Calculated properties

crystal  case  functional  Ge 4p share of the extra electron's orbital in the relaxed anion [%]  N 2p share of the extra electron's orbital in the relaxed anion [%]  root-mean-square radius of the extra electron's orbital in the relaxed anion [Å]
gaseous Ge(hmds)2  name: bis(bis(trimethylsilyl)amido)germanium  ωB97M-V//ωB97X-D3(BJ)  86  6  2.0